First-principles data

At the HISS level, Si on C's site near the interface of SiO2 on 4H-SiC(1-100) (5.6 Å into the 4H-SiC from interface 2, at a site bonded to 4 Si) (remark: one site in one model; the same calculation in HSE06 missed its lab check) shows a thermodynamic transition level ε(+1/0) relative to the 4H-SiC valence band maximum of 0.50 eV.